With r2SCAN, we obtain for Sr2Rh3CuZn4 [P-4m2] a reflectivity (450 nm) of 52 %, a reflectivity (550 nm) of 57 %, a reflectivity (633 nm) of 59 % and a reflectivity (650 nm) of 59 %. With r2SCAN, we obtain for Hf5Mn4Zn [P4/mmm] an electric field gradient (EFG) V_zz at zinc nuclei of -0.47 ×10²¹ V/m², a η of the EFG at Zn of 0.00, a size of the Zn NMR quadrupolar coupling C_Q of 1.37 MHz and a highest-frequency Zn NQR line of 0.412 MHz. Calculations on PaSe2S [P21/m] with r2SCAN+rVV10 yield an orbital-resolved DOS at E_F for Pa 6d (eV⁻¹ per Pa atom) of 0.096, an orbital-resolved DOS at E_F for Pa 5f (eV⁻¹ per Pa atom) of 1.80, an orbital-resolved DOS at E_F for Se 4p (eV⁻¹ per Se atom) of 0.14 and an orbital-resolved DOS at E_F for S 3p (eV⁻¹ per S atom) of 0.018. Calculations on Sc3MgZn [Cmcm] with r2SCAN yield an electronic density of states at the Fermi level N(E_F) of 0.78 per eV per atom. Calculations on Sr2ScMg3Sn4 [P-4m2] with r2SCAN yield a d_NN(Mg–Sn) of 2.79 angstrom, a d_NN(Sc–Sn) of 2.94 angstrom and a d_NN(Sr–Mg) of 3.67 angstrom. Calculations on ZnIn2SnO6 [R3] with GW (G0W0@r2SCAN) yield a theoretical lowest direct bandgap of 3.38 eV, a quasiparticle weight at the valence band maximum of 0.77, a quasiparticle weight at the conduction band minimum of 0.83, a theoretical band-gap energy (incl. SOC) of 3.32 eV and a theoretical lowest direct energy gap with spin–orbit effects of 3.37 eV. Calculations on AgMgP2O7 [C2] with r2SCAN yield a mean Bader charge on silver atoms of 1.13 e, a mean Bader charge on magnesium atoms of 1.79 e, a mean Bader charge on phosphorus atoms of 3.89 e and a mean Bader charge on oxygen atoms of -1.53 e. With r2SCAN+rVV10, we obtain for NaLiPo [P4/nmm] a hole effective mass in the ab plane of 0.45 m₀ and a m_h* (∥ c) of 1.6 m₀. Calculations on Sc2Rh4GaSn [R-3m] with r2SCAN yield a magnitude of m_s(Rh) with SOC of 0.13 μ_B and a total m_s (with SOC) of 0.55 μB per formula unit. With r2SCAN with spin–orbit coupling, we obtain for YAgTe2O8 [I-4] a valence-band spin splitting of 69 meV and a spin splitting of the conduction band of 0.00 meV. With r2SCAN shifted to the HSE06 gap, we obtain for Sr2PtTiO6 [P21/c] a refractive index at 589 nm for light polarized along b of 2.48, a principal refractive index at 589 nm (axis inclined 7° to c) of 2.48 and a refractive index at 589 nm for light polarized almost perpendicular to the bc plane of 2.49. With r2SCAN, we obtain for Sr2Cu3Ga4Ge [P-4m2] a number of 4s electrons per germanium atom in filled states of 1.4, an occupied Ge 4s band center relative to the Fermi level of -8.79 eV, a number of 4p electrons per germanium atom in filled states of 3.0 and an occupied Ge 4p band center relative to the Fermi level of -3.65 eV. Calculations on Bi2FeTiO6 [P21/c] with HSE06 yield a theoretical lowest direct bandgap of 2.36 eV and a theoretical band-gap energy (incl. SOC) of 2.01 eV. Calculations on FrMnF4·2H2O [C2/c] with r2SCAN+U yield an average Bader volume of Fr of 40.1 Å3, an average Bader volume of Mn of 7.8 Å3, an average Bader volume of O of 18.6 Å3, an average Bader volume of H of 1.7 Å3 and an average Bader volume of F of 16.2 Å3. With r2SCAN, we obtain for TaNb2Rh3 [P4/mmm] a theoretical band-gap energy (incl. SOC) of 0.00 eV. With r2SCAN, we obtain for RbKAu2F8 [I-4] a theoretical lowest direct energy gap with spin–orbit effects of 2.76 eV. Calculations on Cr2SiO6 [Pnnm] with HSE06 yield a theoretical VBM–CBM gap of 0.74 eV. With r2SCAN, we obtain for Ba4Ir3O10 [P21/c] an ε_2 at 0.5 eV excluding the intraband (Drude) term of 5.2, an ε_2 at 0.75 eV excluding the intraband (Drude) term of 3.7, an ε_2 at 1 eV excluding the intraband (Drude) term of 12, an ε_2 at 1.25 eV excluding the intraband (Drude) term of 6.9, an ε_2 at 1.5 eV excluding the intraband (Drude) term of 6.2 and an ε_2 at 2 eV excluding the intraband (Drude) term of 0.41. With HSE06, we obtain for Ag(BF4)F [P4/n] a maximum absolute local magnetic moment on Ag (atomic-sphere integration) of 0.57 μ_B. With r2SCAN, we obtain for SrPbCdO2Cl2 [Cm] a theoretical VBM–CBM gap of 3.34 eV. Calculations on Y2S3 [C2/m] with r2SCAN yield a bandgap (r2SCAN, SOC not included) of 2.01 eV. Measurements on Y2S3 (monoclinic, P21/m) find a band gap of 2.58 eV. With r2SCAN with spin–orbit coupling, we obtain for Na2TlBiSe4 [P2/m] a valence-band spin splitting of 0.00 meV, a valence-band linear Rashba/Dresselhaus spin-splitting coefficient of 0.00 eV Å, a spin splitting of the conduction band of 0.00 meV and a k-linear conduction-band spin-splitting coefficient of 0.00 eV Å. Calculations on Ca2SeS [P4/nmm] with r2SCAN yield a shear modulus of elasticity of 39.3 GPa, a modulus of elasticity of 95.5 GPa, a Poisson's ratio of 0.22, a volumetric mass density of 3.22 g/cm³, an incompressibility K of 56.0 GPa and a universal anisotropy index A^U of 0.26. Calculations on Y2ScRh5Si2 [P4/mbm] with r2SCAN yield an electric field gradient (EFG) V_zz at yttrium nuclei of -4.36 ×10²¹ V/m², a η of the EFG at Y of 0.97, an electric field gradient (EFG) V_zz at scandium nuclei of -0.37 ×10²¹ V/m², a η of the EFG at Sc of 0.00, a size of the Sc NMR quadrupolar coupling C_Q of 1.98 MHz and a highest-frequency Sc NQR line of 0.423 MHz.